DFT results

transition-state theory on r²SCAN+rVV10 gives the reaction C8H18O3P* + H2O → OctPO3H2 + OH* at a full inhibitor layer of octylphosphonic acid (bound by OctPO3H2 + OH* → PC8H18O3* + H2O; 4.1 per nm²) on amorphous SiO₂ with 4.1 OH per 100 Å² of surface (at a gas pressure of 10 Pa, in a 1.45 nm² simulation cell) (remark: this method missed its lab check on layers' densities and losses; one patch of a glass that a learned potential made; the reference surface relaxed to a lower form; the slab has a lower form) a −k_B d ln k_des/d(1/T) of the gaseous product at 250 °C of 1.44 eV, a log₁₀ of the Arrhenius prefactor for desorption of the gaseous reaction product, in s⁻¹, at 250 °C of 22.3 and a lg(k_des/s⁻¹) for gaseous product desorption, T = 250 °C of 8.5.

transition-state theory on HSE06-D3(BJ)//r²SCAN+rVV10 gives the reaction O-H* + Ru(EtCp)2 → O-Ru(EtCp)* + EtCpH (Ru(EtCp)2 = bis(ethylcyclopentadienyl)ruthenium) on aminated m-HfO₂(001) (3.8 μ-NH₂ and 3.8 μ-OH per nm²) (at a gas pressure of 10 Pa, in a 1.06 nm² simulation cell) (remark: not checked against measurements; the slab has a lower form) a −k_B d ln k_des/d(1/T) of the gaseous product at 250 °C of 0.70 eV and a lg(k_des/s⁻¹) for gaseous product desorption, T = 250 °C of 11.8.

transition-state theory on optB88-vdW//r²SCAN+rVV10 gives the reaction Co(C5H5)(CO)* + H2 → Co(C5H5)(CO)(H2) (which leaves the surface, with the co-reactant's H-H bond parted) on amorphous Si3N4 with 4.3 NH2 and 4.3 NH per nm², carrying the product of CoCp(CO)2 → Co(C5H5)(CO)* + CO (at a gas pressure of 10 Pa, in a 1.16 nm² simulation cell) (remark: not checked against measurements; a structure isn't fully relaxed; its edge-sharing tetrahedra may be unusually reactive; one patch of a glass that a learned potential made; the precursor's own reaction is doubtful; the slab has a lower form) a −k_B d ln k_des/d(1/T) of the gaseous product at 250 °C of 0.52 eV and a lg(k_des/s⁻¹) for gaseous product desorption, T = 250 °C of 11.9.

transition-state theory on optB88-vdW//r²SCAN+rVV10 gives the reaction C12H28NSi* + H2 → SiMe2(nOct)(NMe2) + H* at a full inhibitor layer of (dimethylamino)dimethyl(octyl)silane (bound by SiMe2(nOct)(NMe2) → SiC12H28N* + ½ H2; 1.1 per nm²) on bare TiN(100) (1.78 nm² cell, gas at 10 Pa) (remark: r2SCAN+rVV10 missed its lab check on layers' densities and losses; the reference surface relaxed to a lower form) a −k_B d ln k_des/d(1/T) of the gaseous product at 250 °C of 2.28 eV and a lg(k_des/s⁻¹) for gaseous product desorption, T = 250 °C of -1.2.

transition-state theory on rev-vdW-DF2//r²SCAN+rVV10 predicts that the reaction [C6H5N]H* + Ru(EtCp)2 → [C6H5N]Ru(EtCp)* + EtCpH (Ru(EtCp)2 = bis(ethylcyclopentadienyl)ruthenium) at a full inhibitor layer of aniline (bound by aniline → C6H6N* + H*; 2.7 per nm²) on pristine amorphous Al₂O₃ (at a gas pressure of 10 Pa, in a 1.11 nm² simulation cell) (remark: not checked against measurements; one patch of a glass that a learned potential made; the separated products may be too high; with estimated vibrations) has a −k_B d ln k_des/d(1/T) of the gaseous product at 250 °C of 0.66 eV and a lg(k_des/s⁻¹) for gaseous product desorption, T = 250 °C of 11.6.